DFT results

## Cd2SeTe (#115)
DFT-PBE results
density: 5.444 g/cm³
mean distance to the nearest neighbour: 2.745 Å
lattice constant a: 4.537 Å
lattice constant c: 6.391 Å
shortest distance from Cd to another atom: 2.713 Å

## CdSiN2 (#160)
DFT-PBE results
remark: doubtful: it includes the strain energy of another functional's geometry
energy of formation: -0.03 eV/atom